Simulation summary

ordered Ge0.75Si0.25O2 (space group Cmmm, no. 65), interstitial hydrogen by a hydrogen-like model (on r²SCAN's band mass) (remark: a hydrogen-like estimate) => donor ionisation energy (EC − ED) 0.03 eV, depth ΔE of the deepest defect level from the closer of Ec and Ev 0.03 eV
CaPbMg14Te16 (space group P-4m2, no. 115), interstitial hydrogen by r²SCAN, against HSE06's band edges => donor ionisation energy (EC − ED) 1.62 eV, depth ΔE of the deepest defect level from the closer of Ec and Ev 0.36 eV, acceptor energy level EA measured from the top of the valence band 0.36 eV, E_f(H_i⁺, EF = E_VBM) 1.42 eV
MgGa2SiAs4 (space group I-42m, no. 121), interstitial hydrogen by r²SCAN, against HSE06's band edges => donor ionisation energy (EC − ED) 0.64 eV, depth ΔE of the deepest defect level from the closer of Ec and Ev 0.64 eV, acceptor energy level EA measured from the top of the valence band 0.91 eV, E_f(H_i⁺, EF = E_VBM) 1.04 eV
CsInSe2 (space group C2/c, no. 15), arsenic-on-selenium substitution by r²SCAN+rVV10, against HSE06's band edges => donor ionisation energy (EC − ED) 2.25 eV, acceptor energy level EA measured from the top of the valence band 1.50 eV, depth ΔE of the deepest defect level from the closer of Ec and Ev 1.22 eV, acceptor-related emission peak energy 1.02 eV, defect capture barrier Eb (classical) 0.55 eV
Ge2P2Se6 (space group R-3, no. 148), interstitial hydrogen by r²SCAN+rVV10, against HSE06's band edges => donor ionisation energy (EC − ED) 1.24 eV, acceptor energy level EA measured from the top of the valence band 0.32 eV, depth ΔE of the deepest defect level from the closer of Ec and Ev 0.32 eV, E_f(H_i⁺, EF = E_VBM) 1.01 eV
NaTl7U2O10 (space group P1), N on O's site by r²SCAN, against HSE06's band edges => donor ionisation energy (EC − ED) 1.99 eV, acceptor energy level EA measured from the top of the valence band 0.71 eV, depth ΔE of the deepest defect level from the closer of Ec and Ev 0.71 eV
InI (space group Cmcm), interstitial H by r²SCAN, against HSE06's band edges (remark: relaxed again to a volume 10% larger than its try's) => donor ionisation energy (EC − ED) 0.68 eV, acceptor energy level EA measured from the top of the valence band 1.04 eV, depth ΔE of the deepest defect level from the closer of Ec and Ev 0.68 eV, E_f(H_i⁺, EF = E_VBM) 0.80 eV
NiPd3S4 (space group P42/m, no. 84), interstitial hydrogen by a hydrogen-like model (on r²SCAN's band mass) (remark: a hydrogen-like estimate) => donor ionisation energy (EC − ED) 0.02 eV, depth ΔE of the deepest defect level from the closer of Ec and Ev 0.02 eV